Computed values

## GeO<sub>16</sub>Sn<sub>7</sub> (space group Immm), Sb substitutional on Sn, site 2a at 0 0 0, in the growth that favours it most
r2SCAN with HSE06 band edges results
remark: further charges may be stable
formation energy in the 0 charge state with the Fermi level at the valence band maximum: 0.04 eV

## Ba<sub>4</sub>N<sub>4</sub>Ti (space group P-1), Pm substitutional on Ba, site 2i at 0.21 0.01 0.06, in equilibrium with the phases into which the crystal would decompose
r2SCAN with HSE06 band edges results
remark: further charges may be stable
formation energy in the +1 charge state with the Fermi level at the valence band maximum: -0.58 eV
formation energy in the 0 charge state with the Fermi level at the valence band maximum: 1.07 eV

## La<sub>3</sub>NOS<sub>2</sub> (space group C2/m), C substitutional on O, in the growth that favours it most
r2SCAN with HSE06 band edges results
formation energy in the +1 charge state with the Fermi level at the valence band maximum: 0.24 eV

## tungsten(VI) oxide (space group Pbcn), Mo substitutional on W, in the growth that favours it most
r2SCAN with HSE06 band edges results
formation energy in the 0 charge state with the Fermi level at the valence band maximum: 0.08 eV
formation energy in the -1 charge state with the Fermi level at the valence band maximum: 3.22 eV
formation energy in the -2 charge state with the Fermi level at the valence band maximum: 6.37 eV

## zircon-type scandium arsenate, As-on-Sc antisite, in the growth that favours it most
r2SCAN with HSE06 band edges results
remark: further charges may be stable
formation energy in the +1 charge state with the Fermi level at the valence band maximum: 0.06 eV

## HZO (space group P-1), interstitial Zr, in the growth that favours it most
r2SCAN with HSE06 band edges results
remark: further charges may be stable
formation energy in the +1 charge state with the Fermi level at the valence band maximum: 0.29 eV

## AgGaO<sub>4</sub>Zn<sub>2</sub> (space group I-42m), Mg substitutional on Ga, in equilibrium with the phases into which the crystal would decompose
r2SCAN with HSE06 band edges results
remark: further charges may be stable
formation energy in the 0 charge state with the Fermi level at the valence band maximum: 1.23 eV

## ordered inverse spinel magnesium gallate (space group P4<sub>1</sub>22), Ga-on-Mg antisite, in the growth that favours it most
r2SCAN with HSE06 band edges results
remark: further charges may be stable
formation energy in the 0 charge state with the Fermi level at the valence band maximum: 0.86 eV

## breyite (CaSiO3) (space group P-1), interstitial Ca, in the growth that favours it most
r2SCAN with HSE06 band edges results
remark: further charges may be stable
formation energy in the +1 charge state with the Fermi level at the valence band maximum: 0.12 eV

## scheelite LuNbO4 (space group I41/a), Cl on O's site, in the growth that favours it most
r2SCAN with HSE06 band edges results
formation energy in the +1 charge state with the Fermi level at the valence band maximum: -1.53 eV

## CdO<sub>4</sub>Zn<sub>3</sub> (space group Pmn2<sub>1</sub>), Ni substitutional on Zn, site 2a at 0 0.82 0.5, in the growth that favours it most
r2SCAN with HSE06 band edges results
remark: further charges may be stable
formation energy in the +2 charge state with the Fermi level at the valence band maximum: 0.13 eV

## silver zinc phosphate (space group P2<sub>1</sub>/c), Mn substitutional on Zn, in the growth that favours it most
r2SCAN with HSE06 band edges results
remark: further charges may be stable
formation energy in the +1 charge state with the Fermi level at the valence band maximum: -0.35 eV
formation energy in the 0 charge state with the Fermi level at the valence band maximum: 0.60 eV

## BaBi<sub>2</sub>O<sub>4</sub> (space group C2/m), La substitutional on Ba, in the growth that favours it most
r2SCAN+rVV10 with HSE06 band edges results
remark: further charges may be stable
formation energy in the +1 charge state with the Fermi level at the valence band maximum: -2.09 eV
formation energy in the 0 charge state with the Fermi level at the valence band maximum: 1.60 eV

## GaAlF6 (space group R-3), Mg on Ga's site, in the growth that favours it most
r2SCAN with HSE06 band edges results
remark: further charges may be stable
formation energy in the 0 charge state with the Fermi level at the valence band maximum: 0.97 eV

## N<sub>3</sub>WY (space group P2<sub>1</sub>/m), Mn substitutional on W, in equilibrium with the phases into which the crystal would decompose
r2SCAN with HSE06 band edges results
remark: further charges may be stable
formation energy in the +1 charge state with the Fermi level at the valence band maximum: 3.39 eV
formation energy in the 0 charge state with the Fermi level at the valence band maximum: 3.89 eV
formation energy in the -1 charge state with the Fermi level at the valence band maximum: 5.04 eV
formation energy in the -2 charge state with the Fermi level at the valence band maximum: 6.70 eV
formation energy in the -3 charge state with the Fermi level at the valence band maximum: 9.21 eV

## fluorite cerium dioxide, interstitial W, in the growth that favours it most
r2SCAN with HSE06 band edges results
remark: further charges may be stable
formation energy in the +5 charge state with the Fermi level at the valence band maximum: -9.27 eV
formation energy in the +4 charge state with the Fermi level at the valence band maximum: -7.69 eV
formation energy in the +3 charge state with the Fermi level at the valence band maximum: -5.68 eV
formation energy in the +2 charge state with the Fermi level at the valence band maximum: -3.65 eV

## NdSF (space group P4/nmm), O on F's site, in the growth that favours it most
r2SCAN with HSE06 band edges results
formation energy in the 0 charge state with the Fermi level at the valence band maximum: 1.06 eV

## Ba3Te2O9 (space group P63/mmc), Tb on Ba's site, site 2c at 1/3 2/3 0.25, in the growth that favours it most
r2SCAN with HSE06 band edges results
formation energy in the +1 charge state with the Fermi level at the valence band maximum: -0.52 eV

## Cs<sub>3</sub>LiO<sub>16</sub>Ti<sub>7</sub> (space group P1), Nb substitutional on Ti, site 1a at 0.28 0.4 0.37, in the growth that favours it most
r2SCAN with HSE06 band edges results
formation energy in the +1 charge state with the Fermi level at the valence band maximum: -3.54 eV
formation energy in the 0 charge state with the Fermi level at the valence band maximum: 0.28 eV
formation energy in the -1 charge state with the Fermi level at the valence band maximum: 4.64 eV

## AgMgGaF6 (space group P-31c), Si on Ga's site, in the growth that favours it most
r2SCAN with HSE06 band edges results
formation energy in the +1 charge state with the Fermi level at the valence band maximum: -0.77 eV

## magnesium telluromolybdate (space group P2<sub>1</sub>2<sub>1</sub>2), Mo-on-Te antisite, in the growth that favours it most
r2SCAN+rVV10 with HSE06 band edges results
remark: further charges may be stable
formation energy in the +1 charge state with the Fermi level at the valence band maximum: -0.28 eV

## As<sub>6</sub>O<sub>24</sub>SrZr<sub>4</sub> (space group R-3), Nb substitutional on Zr, site 6c at 0 0 0.36, in the growth that favours it most
r2SCAN with HSE06 band edges results
formation energy in the +1 charge state with the Fermi level at the valence band maximum: -2.91 eV
formation energy in the 0 charge state with the Fermi level at the valence band maximum: 1.59 eV
formation energy in the -1 charge state with the Fermi level at the valence band maximum: 5.09 eV
formation energy in the -2 charge state with the Fermi level at the valence band maximum: 10.51 eV
formation energy in the -3 charge state with the Fermi level at the valence band maximum: 14.70 eV

## BaGeO<sub>6</sub>Te (space group P-6c2), La substitutional on Ba, in the growth that favours it most
r2SCAN with HSE06 band edges results
formation energy in the +1 charge state with the Fermi level at the valence band maximum: -2.56 eV
formation energy in the -1 charge state with the Fermi level at the valence band maximum: 6.16 eV

## InO<sub>6</sub>Sr<sub>2</sub>Ta (space group I4/m), Mg substitutional on In, in the growth that favours it most
r2SCAN with HSE06 band edges results
remark: further charges may be stable; The perfect crystal gains by a distortion that a defect or a carrier set off in another calculation, so it is probably unstable at 0 K, and these numbers are for the undistorted form
formation energy in the 0 charge state with the Fermi level at the valence band maximum: 1.35 eV